formula	case	theory	remark	S 2p3/2 binding energy (referenced to the vacuum level of the adsorbate-free surface, calibrated to one measured line) [eV]
bare w-ZnO(10$\bar{1}$0)	S atom (in SH; bonded to H, and to 2 Zn of the surface) of reacted H2S (split into SH (on Zn) and H (on O)), surface concentration Γ = 0.75 nm⁻²	PBEsol ΔSCF on r2SCAN+rVV10 geometries	its lab check passed, but had no case like this; other products may be lower	167.72
OH-terminated α-cristobalite SiO$_2$(101) bearing 4.9 single Si–OH groups per square nanometer	S atom (in FeHS; bonded to H and Fe; accepting an H bond from O) of the adsorbed product of the step O-Fe(C5H5)* + H2S → O-Fe(SH)* + CpH (earlier: FeCp2 binds at O-H and loses Cp as CpH), surface concentration Γ = 0.61 nm⁻²	r2SCAN ΔSCF on r2SCAN+rVV10 geometries	its lab check passed, but had no case like this; the product may have lower forms; less sure, as electrons probably drifted into a level that the hole pulls down	168.08